First-principles data

1. am-InGaZnO4, O atom (neighbours Ga at 1.81 Å (which has 4 O), Zn at 1.96 Å (4 O), In at 2.00 Å (4 O); 2.56 Å from the defect) at an O vacancy (charge +2; the missing O was bonded to 2 In and 1 Zn; nearest metals In at 2.0 Å, In at 2.1 Å, Zn at 2.8 Å, Zn at 3.5 Å and Ga at 3.6 Å): r2SCAN ΔSCF (remark: not checked against measurements; a learned potential made the glass; includes a lasting rearrangement of the glass; without the cell's charged background, about 0.2 eV higher per unit of positive charge) EB(O 1s) − ⟨EB(O 1s, defect-free film)⟩ 0.31 eV